Computed values

Mn4P6N12S in I-43m, No. 217, at 600 K
functional: r2SCAN
Wigner coherence term as a percentage of total κ_L: 5